Crystal; Case; Theory; Remark; TS energy relative to separated reactants [eV]; Barrier height measured from the adsorbed state [eV]; Inhibitor-induced shift in transition-state energy (inhibited minus uninhibited surface, each at its best site) [eV]; ΔEr for forming the adsorbed products from the non-interacting reactants [eV]
methylated amorphous SiO₂ as a model for SiOCH, with 2.8 Si–CH₃ nm⁻² and 1.4 OH nm⁻²; "reaction O-H* + Ru(tmm)(CO)3 → O-Ru(CO)3(tmm·H)* (Ru(tmm)(CO)3 = tricarbonyl(trimethylenemethane)ruthenium) at a full inhibitor layer of tris(dimethylamino)(methyl)silane (bound by SiMe(NMe2)3 + H* → SiC5H15N2* + C2H7N; 0.7 per nm²), lateral cell area: 1.45 nm²"; optB88-vdW//r2SCAN+rVV10; "not checked against measurements; one patch of a glass that a learned potential made; the slab may have a lower form"; 0.99; 1.76; 0.76; 0.09